Calculated properties

Calculations on the (010) facet of α-Bi2Pd (4.3 Å thick film) with GGA-PBE yield a ⟨d_NN⟩ of 2.708 Å, a film thickness measured between the outermost atomic centers of 3.216 Å and a minimum distance between any two atoms of 2.680 Å.
Calculations on a neutral native O interstitial (O_i) in aluminium arsenate [No. 82] (30-site supercell) with SCAN yield a computed widest band gap in the vicinity of the Fermi level of 3.532 eV and a computed gap between the highest occupied and lowest unoccupied levels of 3.532 eV.
With GGA-PBEsol, we obtain for the (10-10) facet of Mg3Li2Au [No. 164] (8.0 Å thick film) a ⟨d_NN⟩ of 2.767 Å, a film thickness measured between the outermost atomic centers of 7.010 Å and a minimum distance between any two atoms of 2.690 Å.
Calculations on tetragonal BaNi2As2 [I4/mmm] with PET-OMat-S (machine-learned potential) yield a formation energy per atom of -0.64 eV per atom.
With GGA-PBEsol, we obtain for substitutional Co on the Si site (Co_Si) (site 2 of 3) in Ge2Si3 [No. 12] (doped with 16.7% cobalt) a computed gap between the highest occupied and lowest unoccupied levels of 0.000 eV.
Calculations on a neutral N interstitial in Zr3Ti2N5 [R-3m] (40-atom cell) with GGA-PBE yield a maximum host-atom displacement of 0.666 Å.
With r²SCAN, we obtain for a neutral O vacancy defect (Vac_O) in niobium monoxide [No. 221] (24-site supercell) an average outward relaxation of the first-neighbor shell around the defect of -0.093 Å and a maximum host-atom displacement of 0.093 Å.
With GGA-PBE, we obtain for the (11-20) facet of Y2CH2 [No. 164] (3.6 Å thick film) an ionization potential of 2.57 eV.
With PBE+D3, we obtain for an atomically thin sheet of Bi2SSe2 [No. 166] (2 monolayers) a computed band gap E_g of 0.54 eV.
Calculations on magnesium ferrite [No. 227] with GGA-PBEsol (remark: not the ground state) yield a degree of spin polarisation around E_F of 3.19 % and a largest on-site spin moment of 3.696 Bohr magnetons. As measured, MgFe2O4 (Fd-3m) has an ordered moment of 2.48 μB (spinel, for Fe, Fe3+ on octahedral B site, 14 mol% Mg on A sites, neutron diffraction).
With GGA-PBEsol, we obtain for the (0001) facet of ilmenite-type magnesium metastannate (9.4 Å thick film) an EA of 3.11 eV.
Calculations on HfSi2N4 [Pm] with GGA-PBE yield a volume of 12.6 A^3/atom.
With PBE+D3(BJ), we obtain for a sheet of NbSeTe [P-3m1] (5 layers) an electronic DOS in a window of about ±0.2 eV centered on the Fermi energy of 1.000 states/eV per atom.
Calculations on the (110) facet of FeW3 [No. 225] (6.5 Å thick film) with GGA-PBEsol yield a specific surface energy of 3.23 J m⁻².
With HSEsol, we obtain for the (110) facet of chalcopyrite-type zinc tin antimonide (4.4 Å thick film) an EA of 4.22 eV.
Calculations on a neutral Si vacancy (site 1 of 2) in Pd2Si [P31m] (27-atom cell) with GGA-PBE yield an electronic DOS in a window of about ±0.4 eV centered on the Fermi energy of 0.325 states/eV per atom.